Computed values

Hf1 Se8 Ta1 Zr2 [P2/m], uniaxial [100] strain of +1.6% by r2SCAN+D3(BJ) → cell volume per atom 24.7 Å³ per atom
Al3 In1 P4 [Amm2], under biaxial strain of +1% in the (100) plane by WC → cell volume per atom 22.2 Å³ per atom
BaSiO3 [P212121], +1.2% biaxial strain in the (001) plane by DFT (r2SCAN) → cell volume per atom 16.3 Å³ per atom
Ga7P5Sb2 [R3m], -1.5% biaxial strain in the (10-10) plane by SevenNet-l3i5 (machine-learned potential) → cell volume per atom 22.7 Å³ per atom